First-principles data

We ran MACE-MPA-0 (machine-learned potential) on a (110)-oriented chalcopyrite LISe surface (space group I-42d) (8.4 Å thick) and found that its surface energy per unit area is 0.39 J/m2.
When a (110)-oriented CoFe4 surface (space group I4/m) (9.0 Å thick) is calculated with DFT-PBE, the surface energy per unit area is 2.57 J/m2.
When a (100)-oriented AlIn4P2As3 surface (space group I-4m2) (8.4 Å thick) is calculated with DFT-PBEsol, the surface energy per unit area is 0.64 J/m2.
We ran PET-OMat-S (machine-learned potential) on the (11-20) surface of InAlSb2 (space group R3m) (9.0 Å film) and found that its surface energy per unit area is 0.41 J/m2.
We ran DFT-PBEsol on a (001)-oriented monoclinic GaInO3 surface (11.8 Å thick) and found that its surface energy per unit area is 1.44 J/m2.
We ran DFT-PBEsol on a (11-20)-oriented ZrHfCN surface (space group R3m) (9.7 Å thick) and found that its surface energy per unit area is 3.39 J/m2.
We ran MACE-MPA-0 (machine-learned potential) on the (11-20) surface of CoCuAl (space group P3m1) (5.3 Å film) and found that its surface energy per unit area is 1.49 J/m2.
When a (100)-oriented titania-II surface (space group Pbcn) (6.9 Å thick) is calculated with DFT-PBE, the surface energy per unit area is 1.06 J/m2. Measurements on TiO2 (rutile, P42/mnm) find a mean surface energy of 2.2 J/m² (anhydrous surface).
When the (110) surface of Ti3NbN4 (space group P4/mmm) (4.3 Å film) is calculated with MACE-MPA-0 (machine-learned potential), the surface energy per unit area is 1.38 J/m2.
We ran DFT-r2SCAN on a (100)-oriented NiIrSi2 surface (space group Pmn21) (7.0 Å thick) (remark: doubtful: it includes the strain energy of another functional's geometry) and found that its surface energy per unit area is 2.15 J/m2.
When a (11-20)-oriented ordered AlAs0.5P0.5 surface (space group P3m1) (5.9 Å thick) is calculated with DFT-PBE, the surface energy per unit area is 0.76 J/m2.
We ran optB86b-vdW on a (110)-oriented ZnCuAgPt surface (space group Pmm2) (11.2 Å thick) (remark: doubtful: it includes the strain energy of another functional's geometry) and found that its surface energy per unit area is 1.33 J/m2.
When the (100) surface of tetragonal YOCl (space group P4/nmm) (9.8 Å film) is calculated with SevenNet-l3i5+D3(BJ) (machine-learned potential), the surface energy per unit area is 0.95 J/m2.
When the (100) surface of TaW (space group Cmmm) (9.7 Å film) is calculated with DFT-PBE, the surface energy per unit area is 3.46 J/m2.
We ran DFT-r2SCAN on the (11-20) surface of MgZnO2 (space group P3m1) (8.2 Å film) and found that its surface energy per unit area is 1.35 J/m2.
When the (11-20) surface of ScInAlN3 (space group P3m1) (4.7 Å film) is calculated with DFT-PBE, the surface energy per unit area is 2.18 J/m2.
We ran WC on a (0001)-oriented hcp nickel surface (8.0 Å thick) (remark: doubtful: it includes the strain energy of another functional's geometry) and found that its surface energy per unit area is 2.17 J/m2. In experiments on Ni (Fm-3m), the mean surface energy is 2.28 J/m² (solid-vapor surface).
We ran DFT-PBE on a (10-10)-oriented MoTaN2 surface (space group P-3m1) (7.5 Å thick) and found that its surface energy per unit area is 2.02 J/m2.
When a (110)-oriented half-Heusler NiTiSi surface (5.9 Å thick) is calculated with DFT-PBE (remark: doubtful: it includes the strain energy of another functional's geometry), the surface energy per unit area is 2.37 J/m2.
When the (110) face of nickel monoxide (NiO) (space group Fm-3m) (7.3 Å thick) is calculated with DFT-PBEsol (remark: doubtful: the cells may be in different spin or electronic states, so their differences needn't come from the stated change), the surface energy per unit area is 0.95 J/m2.
We ran DFT-PBE on the (100) surface of beta-Ga2O3 (space group C2/m) (18.2 Å film) and found that its surface energy per unit area is 0.47 J/m2.
We ran AM05 on a (11-20)-oriented Ga3B2As4Sb surface (space group R3m) (7.7 Å thick) (remark: doubtful: it includes the strain energy of another functional's geometry) and found that its surface energy per unit area is 0.33 J/m2.
When a (100)-oriented ordered NiGe0.5Si0.5 surface (space group Pmn21) (5.1 Å thick) is calculated with optB88-vdW (remark: doubtful: it includes the strain energy of another functional's geometry), the surface energy per unit area is 1.77 J/m2.
When a (11-20)-oriented AlScCTe surface (space group R3m) (7.6 Å thick) is calculated with MACE-MPA-0 (machine-learned potential), the surface energy per unit area is 0.47 J/m2.
We ran PET-OMAD-S (machine-learned potential) on a (11-20)-oriented ordered Sc0.5Al0.5N surface (space group R3m) (8.2 Å thick) and found that its surface energy per unit area is 1.51 J/m2.
We ran r²SCAN+rVV10 on a (010)-oriented ordered Hf0.5Zr0.5H2 surface (space group C2/m) (7.0 Å thick) (remark: doubtful: it includes the strain energy of another functional's geometry) and found that its surface energy per unit area is 2.12 J/m2.
When a (100)-oriented Ti5ZrN6 surface (space group C2/m) (19.2 Å thick) is calculated with PET-MAD-S 1.6 (machine-learned potential), the surface energy per unit area is 1.61 J/m2.
We ran WC on a (11-20)-oriented WZrC2 surface (space group P-6m2) (6.1 Å thick) (remark: doubtful: it includes the strain energy of another functional's geometry) and found that its surface energy per unit area is 2.79 J/m2.
When the (010) face of tantalum(V) oxide (Ta2O5) (space group Cmmm) (13.1 Å thick) is calculated with AM05, the surface energy per unit area is 0.71 J/m2.
We ran PET-OMAD-S (machine-learned potential) on the (110) surface of RuGe (space group Pm-3m) (8.5 Å film) and found that its surface energy per unit area is 1.35 J/m2.
When a (100)-oriented ordered In0.5Al0.5P surface (space group P-4m2) (14.0 Å thick) is calculated with PET-OMat-S+D3(BJ) (machine-learned potential), the surface energy per unit area is 0.95 J/m2.
We ran DFT (LDA) on the (11-20) face of molybdenum mononitride (MoN) (space group P63/mmc) (4.3 Å thick) (remark: doubtful: it includes the strain energy of another functional's geometry) and found that its surface energy per unit area is 2.95 J/m2.